Simulation summary

Fe2VSi [Fm-3m], (331) surface
functional: r²SCAN
work function: 4.08 eV